crystal & symmetry & system & functional & remark & result \\
\hline
NiAl & Pm-3m & large monolayer island on the (110) surface, unreconstructed, Wulff shape at 0 K from the step along [1-10], the step along [1-11] and the step along [001] & RPBE on rescaled PBEsol geometries & the same calculation in r2SCAN+rVV10 missed its lab check & island aspect ratio (maximum width/minimum width) 1.18; island perimeter fraction of [1-10]-oriented steps 20 %; island perimeter fraction of [1-11]-oriented steps 44 %; island perimeter fraction of [001]-oriented steps 35 % \\
Cu & Fm-3m & large monolayer island on the (111) surface, unreconstructed, Wulff shape at 0 K from the A step (close-packed, with a square microfacet), the B step (close-packed, with a triangular microfacet) and the open step along [11-2] & RPBE on rescaled PBEsol geometries & the same calculation in r2SCAN+rVV10 missed its lab check & island aspect ratio (maximum width/minimum width) 1.15; relative contribution of A-type edges to the island's boundary length 44 %; proportion of the island's edge length made up of B-type steps 56 %; proportion of the island's total edge length formed by [11-2]-oriented open steps 0.0 % \\
Mo & Im-3m & large monolayer island on the (110) surface, unreconstructed, Wulff shape at 0 K from the step along [1-11], the step along [001] and the step along [1-10] & DFT (PBEsol) & the same calculation in r2SCAN+rVV10 missed its lab check & island aspect ratio (maximum width/minimum width) 1.33; island perimeter fraction of [1-11]-oriented steps 73 %; island perimeter fraction of [001]-oriented steps 17 %; island perimeter fraction of [1-10]-oriented steps 10 % \\